Computed values

Compound  Symmetry  Case  Functional  Remark  Result
α-cristobalite SiO₂(101) with 4.9 Q3 silanols (single Si-OH) per nm²  -  reaction O-H* + SiMe3Cl + MeNH2 → O-SiMe3* + MeNH2·HCl (first ligand exchange), A = 1.63 nm² per surface cell  r2SCAN+rVV10  -  Bader charge of reacting O (TS) -1.59 e; Bader charge of reacting H (TS) 0.55 e; Bader charge of reacting Si (TS) 2.92 e; Bader charge of reacting Cl (TS) -0.77 e; Bader charge of reacting N (TS) -1.14 e
the reaction CH2CNCH2* → CH2NC* + CH2* on Si-terminated CoSi2(111)  -  -  optB88-vdW//rev-vdW-DF2  the same calculation in rev-vdW-DF2 missed its lab check  Ea from the adsorbed reactant 0.63 eV
a-In-Zn-O (cation ratio In:Zn = 1:5)  -  O atom (bonded to 4 Zn; 3.11 Å from the defect) at an O vacancy (charge 0; the missing O was bonded to 1 In and 3 Zn; nearest metals Zn at 1.7 Å, Zn at 1.8 Å, Zn at 2.1 Å, In at 2.2 Å and Zn at 2.9 Å)  LAK on r2SCAN geometries  such values missed their lab check; a learned potential made the glass; it may ionize in a larger cell  C_Q(¹⁷O) 2.34 MHz
rutile TiO₂  -  Znᵢ, at the chemical-potential limit giving the lowest formation energy, Δμ(Zn) = 0 eV (elemental reference)  r2SCAN with HSE06 band edges + a polaron self-interaction correction  a lower state may be missing; not checked against measurements  formation energy at the VBM for charge state +1 -0.99 eV
surface-hydroxylated m-ZrO₂(-111) (4.5 OH_br/nm²)  -  O atom (in C4H13N2OZr; bonded to H and Zr, and to Zr of the surface) of the adsorbed product of the step O-Zr(NMe2)3* + H2O → O-Zr(NMe2)2(OH)* + HNMe2 (earlier: Zr(NMe2)4 binds at O-H and loses NMe2 as HNMe2), coverage 0.75 × 10¹⁴ cm⁻²  HSE06 ΔSCF on r2SCAN+rVV10 geometries  its lab check passed, but had no case like this; the product may have lower forms  O 1s binding energy (referenced to the vacuum level of the adsorbate-free surface, calibrated to one measured line) 536.72 eV; O 1s relative binding energy (substrate line set to zero) 2.09 eV
L12 Al3Zr  Pm-3m  averaged over orientations, single crystal with fully diffuse surfaces  RPBE + a Boltzmann size-effect model  not checked against measurements; its bulk resistivity comes from a calculation that missed its lab check  295 K resistivity of a square nanowire, 5 nm × 5 nm cross-section 29.2 micro-ohm cm; 295 K resistivity of a square nanowire, 10 nm × 10 nm cross-section 19.6 micro-ohm cm; 295 K resistivity of a square nanowire, 20 nm × 20 nm cross-section 14.7 micro-ohm cm; 295 K resistivity of a square nanowire, 50 nm × 50 nm cross-section 12.0 micro-ohm cm
a-HfO₂ slab with 6.7 surface OH per nm²  -  reaction O-H* + HfCp2Me2 → O-Hf(C5H5)Me2* + CpH (HfCp2Me2 = bis(cyclopentadienyl)dimethylhafnium) at a full inhibitor layer of butanethiol (bound by BuSH + OH* → C4H9S* + H2O; 3.3 per nm²), 1.19 nm² periodic slab, gas held at 10 Pa  transition-state theory on rev-vdW-DF2//r2SCAN+rVV10  not checked against measurements; a surface atom is drawn up, over an unknown barrier; an unconfirmed saddle; one patch of a glass that a learned potential made; with estimated vibrations  log10 of the rate constant from the adsorbed state in s⁻¹ at 250 °C -14.4
vacant In site with hydrogen introduced, located close to where amorphous Al₂O₃ meets the (001) face of bixbyite In₂O₃  -  at a depth of 3.7 Å from interface 1 in bixbyite In₂O₃  HSE06  one site in one model; a metastable level; this method missed its lab check  ε(+1/0) above EV of bixbyite In₂O₃ 1.80 eV; ε(0/-1) above EV of bixbyite In₂O₃ 1.20 eV; ε(-1/-2) above EV of bixbyite In₂O₃ 1.31 eV